Simulation summary

Q: What does r²SCAN+rVV10 give for the etch step (*N)2(*NH)SiF + HCl(g) → (*N)(*NH)SiClF + *NH (HCl breaking the Si-N back bond (to *N)) on a-Si3N4 surface model with 4.3 NH2 sites and 4.3 NH sites per nm² (cleavage of the 1.78 Å bond of the Si initially coordinated by F at 1.61 Å and N at 1.70, 1.78 and 1.82 Å, cell area 1.16 nm²) (remark: a proton is already shared or passed in the adsorbed state; one patch of a glass that a learned potential made; one site of one small amorphous model; the surface is metastable, as it has a lower form)?
A: The zero-point vibrational energy (ZPVE) correction to the pre-reaction adsorption energy is 0.16 eV.